Simulation summary

We ran HISS on PtSeSO8 (Cm) and found that its theoretical minimum vertical band gap is 4.663 eV.